Simulation summary

DFT-r2SCAN predicts that Dy3Tl5 (space group Cmcm) has a minimum dysprosium–thallium bond distance d_min of 3.08 Å and a distance between nearest thallium atoms of 3.12 Å.
DFT-r2SCAN gives Zr5Pb3 (space group P63/mcm) a distance between nearest zirconium atoms of 2.93 Å and a minimum zirconium–lead bond distance d_min of 2.95 Å.